{"formula": "YScSi2O7", "sg": "C2", "case": "bismuth-for-silicon substitution (Bi_Si), 1 in 6", "xc": "DFT (PBEsol)", "net μ_spin per cell [Bohr magnetons]": 1, "maximum spin magnetic moment on a single atom [Bohr magnetons]": 0.305}
{"formula": "TaMnRuAl", "sg": "F-43m", "case": "copper-for-manganese substitution (Cu_Mn), 25% Cu", "xc": "DFT-LDA", "net μ_spin per cell [Bohr magnetons]": 0.000, "maximum spin magnetic moment on a single atom [Bohr magnetons]": 0.000}
{"formula": "H4PF", "sg": "P63mc", "case": "selenium-for-fluorine substitution (Se_F), 1 in 6", "xc": "r2SCAN meta-GGA", "net μ_spin per cell [Bohr magnetons]": 1, "maximum spin magnetic moment on a single atom [Bohr magnetons]": 0.090}
{"formula": "Hf2SnSe6", "sg": "P-3m1", "case": "nitrogen-for-selenium substitution (N_Se) (site 1 of 3), 1 in 24", "xc": "PBE+D3(BJ)", "remark": "doubtful", "net μ_spin per cell [Bohr magnetons]": 0.330, "maximum spin magnetic moment on a single atom [Bohr magnetons]": 0.054}
{"formula": "CdAl2Te4", "sg": "I41/amd", "case": "gallium-for-cadmium substitution (Ga_Cd), 1 in 4", "xc": "HSE06 hybrid DFT", "remark": "doubtful: a missing or small moment may come from starting with too little spin, or none", "net μ_spin per cell [Bohr magnetons]": 0.000, "maximum spin magnetic moment on a single atom [Bohr magnetons]": 0.000}
{"formula": "ordered Sn0.5Si0.5O2", "sg": "Cmmm", "case": "neutral vacant silicon site (Vac_Si), under +1.5% of biaxial strain in the (001) plane ({001} on the underlying tetragonal axes), 24-atom cell", "xc": "DFT (PBEsol)", "remark": "doubtful", "net μ_spin per cell [Bohr magnetons]": 3.97}
{"formula": "ordered Mg0.5Zn0.5O", "sg": "P3m1", "case": "lithium-for-magnesium substitution (Li_Mg) (site 1 of 3), 1 in 9", "xc": "PBEsol+U", "remark": "doubtful", "net μ_spin per cell [Bohr magnetons]": 0.044, "maximum spin magnetic moment on a single atom [Bohr magnetons]": 0.005}
{"formula": "LiPF6", "sg": "R-3", "case": "neutral lithium self-interstitial (Li_i), under +3% of biaxial strain in the (0001) plane (on the ordered crystal's own axes), 32-atom cell", "xc": "MS2", "net μ_spin per cell [Bohr magnetons]": 1, "maximum spin magnetic moment on a single atom [Bohr magnetons]": 0.365}
{"formula": "ordered Cd0.5Hg0.5CaS2", "sg": "P3m1", "case": "arsenic-for-sulfur substitution (As_S) (next to 1 Ca and 3 Cd), 1 in 16", "xc": "DFT (PBEsol)", "net μ_spin per cell [Bohr magnetons]": 1, "maximum spin magnetic moment on a single atom [Bohr magnetons]": 0.379}
{"formula": "BN", "sg": "Fmm2", "case": "neutral vacant boron site (Vac_B), 24-atom cell", "xc": "DFT (PBE)", "remark": "doubtful: the moment doesn't fit the electron count, so bands are partly filled on this k-mesh", "net μ_spin per cell [Bohr magnetons]": 2.544, "maximum spin magnetic moment on a single atom [Bohr magnetons]": 0.311}
{"formula": "HfSSe", "sg": "P3m1", "case": "Br substituting for S, 1 in 9", "xc": "PBE+D3(BJ)", "remark": "doubtful", "net μ_spin per cell [Bohr magnetons]": 0.015, "maximum spin magnetic moment on a single atom [Bohr magnetons]": 0.001}
{"formula": "HfO2", "sg": "P42/nmc", "case": "Ta substituting for Hf, 1 in 8", "xc": "revPBE", "net μ_spin per cell [Bohr magnetons]": 1, "maximum spin magnetic moment on a single atom [Bohr magnetons]": 0.698}